MgLa2Cu3Al4 intermetallic (P-4m2, #115), (100) biaxial strain, ε = -3.6% by MGGAC => density of states within about 0.2 eV of the Fermi energy 0.547 states/eV per atom
AuIn (P21/m) by hybrid DFT (HSE06) => density of states within about 0.2 eV of the Fermi energy 0.250 states/eV per atom, ⟨v_F⟩ 12.47 10⁵ m/s
Fe4CoIn2 intermetallic (R-3m, #166), +1.5% uniaxial deformation along [0001] by DFT (LDA) => density of states within about 0.2 eV of the Fermi energy 0.689 states/eV per atom, degree of spin polarisation around E_F -16.42 %, largest atomic spin magnetic moment 2.424 Bohr magnetons
FeRh2Al3 intermetallic (P4/mmm, #123) by DFT (r2SCAN) (remark: doubtful: the average over energy may be far from the value at the Fermi level itself, and can even change the other way) => density of states within about 0.2 eV of the Fermi energy 0.359 states/eV per atom
AlYAg2 intermetallic (Fm-3m, #225) by DFT (r2SCAN) => density of states within about 0.2 eV of the Fermi energy 0.343 states/eV per atom, ⟨v_F⟩ 7.204 10⁵ m/s, Voigt–Reuss–Hill shear modulus 21.57 GPa, Hill-averaged Young's modulus 60.02 GPa, stiffness matrix element C11 112.4 GPa, stiffness matrix element C12 81.88 GPa
Ca3HgO (Pm-3m) by r2SCAN+rVV10 => density of states within about 0.2 eV of the Fermi energy 0.533 states/eV per atom
Ti3NbCu2 intermetallic (P4/mmm, #123), (100) biaxial strain, ε = +2.4% by vdW-DF-C09 => density of states within about 0.2 eV of the Fermi energy 1.412 states/eV per atom
Ru5Ir (Amm2) by DFT (r2SCAN) => density of states within about 0.2 eV of the Fermi energy 0.713 states/eV per atom